Crystal; Space group; System; Method; Result
Cu₂MgSiSe₂S₂; Fmm2; missing S atom (VS); DD-RSH-CAM; "(2+/0) CTL above the VBM 0.87 eV; (2+/0) CTL below the CBM 2.14 eV; (0/-) CTL above the VBM 2.31 eV; (0/-) CTL below the CBM 0.70 eV; (-/2-) CTL above the VBM 2.67 eV; (-/2-) CTL below the CBM 0.33 eV"
diamond-cubic Ge; Fd-3m; As on Ge's site next to interstitial O; r²SCAN; Eb for As_Ge⁺ + Oᵢ⁰ ⇌ (As_Ge-Oᵢ)⁺ (isolated defects minus complex) 0.15 eV
Sc₇Si₂Te₂; Imm2; -; r²SCAN; formation enthalpy -0.87 eV per atom
Ti₀.₅Ta₁.₅AlC; P6₃/mmc; chemically disordered alloy; r²SCAN; V/N 14.1 Å3/atom